Simulation summary

r²SCAN+rVV10 predicts that the reaction AsH2C(CH3)3(g) + CH3* → AsHC(CH3)3* + CH4(g) (exchange with a surface group; the molecule's H atom bonds to the surface group's C atom, and the rest of the molecule stays on the surface) at a surface Ga atom on otherwise adsorbate-free GaAs(110) surface (H on an adjacent As, 1.35 nm² surface cell) has a Bader partial charge of the reacting carbon atom at the transition state of -0.45 e, a Bader partial charge of the reacting arsenic atom at the transition state of 0.29 e and a Bader partial charge of the reacting hydrogen atom at the transition state of 0.18 e.

HSE06 hybrid DFT predicts that the silicon-tungsten pair (Si$_{\mathrm{Hf}}$–W$_{\mathrm{Hf}}$) in baddeleyite-type HfO$_{2}$ (μ$_{tot}$(q = -1) = 1 μB, μ$_{tot}$(q = -2) = 2 μB, q = -2 in a metastable atomic configuration) (remark: may be a broken-symmetry spin state; such barriers missed their lab check, and real ones can be far lower) has a classical barrier for electron capture at charge state -1 (configuration-coordinate diagram) of 0.03 eV and a Marcus-theory energy barrier to electron capture, initial charge -1 of 0.04 eV.

r2SCAN meta-GGA predicts that an In atom (bonded to 5 O; 3.96 Å from the defect) at interstitial H (charge -1; as a hydroxyl; nearest metals Zn at 2.3 Å, In at 2.5 Å, In at 2.7 Å, In at 2.8 Å and In at 2.9 Å) in indium zinc oxide (amorphous, 2 In per 1 Zn) (remark: not checked against measurements; a learned potential made the glass; it may ionize in a larger cell; metals trap two of the electrons, and in HSE06 such forms are almost never as stable as charge +1; without the cell's charged background, about 0.2 eV higher per unit of positive charge; with the core hole its sign may differ) has an In 1s BE shift (initial state only) vs. mean In BE of the defect-free film of -0.01 eV and an In 1s BE shift (initial state only, same atom, defective minus pristine) of -0.27 eV.

harmonic transition-state theory on rev-vdW-DF2 gives CH$_{2}$(a) → CH(a) + H(a) on the Al-terminated (10-11) face of Ni$_{2}$Al$_{3}$ (remark: this method missed its lab check on barriers) a base-10 logarithm of the forward reaction rate constant in s⁻¹ at 200 °C of 1.4, a base-10 logarithm of the forward reaction rate constant in s⁻¹ at 300 °C of 3.5, a base-10 logarithm of the forward reaction rate constant in s⁻¹ at 400 °C of 4.9 and a 300 °C reverse rate constant per site at unit coverages, log10(k/s⁻¹) of -2.6.